We ran DFT-LDA on OsP$_{4}$ [C222$_{1}$] and found that its harmonic mean of the directional hole effective masses is 0.334 m0.